Simulation summary

Compound, System, Method, Remark, Energy of the -1/-2 transition level relative to the valence-band edge of GaN [eV], Energy of the -2/-3 transition level relative to the valence-band edge of GaN [eV]
Ga vacancy near the SiO₂ interface on both polar faces of GaN, "3.3 Å deep in GaN from interface 1, the Ga-polar (0001) face of GaN in contact with SiO₂, 4-fold N coordinated", r2SCAN, one site in one model; not converged with the cell's size; the same calculation in HSE06 missed its lab check, 1.16, 1.68